dinickel silicide (Ni₂Si) (Pnma, #62), freestanding 0.57-nm-diameter nanowire oriented along the [010] direction, longitudinal transport at 300 K, one 9-atom Ni₆Si₃ unit per period | r²SCAN (remark: not checked against measurements; magnetic here, unlike the bulk, perhaps spuriously; functionals differ widely on its moments; another spin state competes) | conductivity ratio σ/σ_bulk assuming equal, constant relaxation times: 0.927 | ratio of majority-spin to total ballistic conductance: 58 %